Computed values

We ran r2SCAN+U on Ba$_3$FeO$_5$ (space group Fmmm) and found that its spontaneous magnetization is 0.30 T and its spin polarization ratio at the Fermi level is 100 %.